DFT results

| crystal | case | theory | energy of substitution [eV] |
|---|---|---|---|
| CuAu-ordered copper aluminum disulfide | oxygen at the sulfur position (O_S), 1 in 32 | HSE06 | -1.65 |